DFT results

Task: estimate the WC result for CaGeSe2 in Fd-3m.
Answer: theoretical band gap 1.72 eV

Q: What does rVV10 give for C₂₂H₁₈O₂ in P1̄, no. 2 (at 4 GPa)?
A: The change in volume is -15.11 %.